Simulation summary

Calculations on the (010) surface plane of Cd2CaTe3 (space group Cc) with the study of adsorption in HSE06+D4 (starting from r2SCAN+rVV10's structures) yield a S adsorption energy (HSE06+D4) of 0.00 eV.
With the study of adsorption in HSE06+D4 (starting from r2SCAN+rVV10's structures), we obtain for the (010) surface plane of wurtzite-derived orthorhombic zinc tin nitride (space group Pna21) a S adsorption energy (HSE06+D4) of -0.59 eV.
With the study of adsorption in HSE06+D4 (starting from r2SCAN+rVV10's structures), we obtain for the (010) surface plane of InScTe3 (space group Cmc21) a S adsorption energy (HSE06+D4) of 0.95 eV.
Calculations on the (110) surface of Cu2BeSnTe4 (space group I-4) with the study of adsorption in HSE06+D4 (starting from r2SCAN+rVV10's structures) yield a S adsorption energy (HSE06+D4) of -0.27 eV.
With the study of adsorption in HSE06+D4 (starting from r2SCAN's structures), we obtain for the (100) surface plane of Cu3Sc (space group Pm-3m) a S adsorption energy (HSE06+D4) of -3.32 eV.
With the study of adsorption in HSE06+D4 (starting from r2SCAN's structures), we obtain for the (11-20) surface plane of strontium digermanide (space group P-3m1) a S adsorption energy (HSE06+D4) of -1.51 eV.
With the study of adsorption in HSE06+D4 (starting from r2SCAN's structures), we obtain for the (001) surface plane of 2H AlCu3 martensite a S adsorption energy (HSE06+D4) of -1.56 eV.
Calculations on the (20-1) surface plane of Cu7Li5 (space group C2/m) with the study of adsorption in HSE06+D4 (starting from r2SCAN's structures) yield a S adsorption energy (HSE06+D4) of -2.81 eV.
With the study of adsorption in HSE06+D4 (starting from r2SCAN's structures), we obtain for the (0001) surface plane of Al5Ag12Ca2 (space group R-3m) a S adsorption energy (HSE06+D4) of -2.226 eV.
Calculations on the (001) surface plane of Ag3SiTe4 (space group I-42m) with the study of adsorption in HSE06+D4 (starting from r2SCAN+rVV10's structures) yield a S adsorption energy (HSE06+D4) of 0.44 eV.
Calculations on the (001) surface plane of Sc10Se19 (space group P42/n) with the study of adsorption in HSE06+D4 (starting from r2SCAN+rVV10's structures) yield a S adsorption energy (HSE06+D4) of -0.75 eV.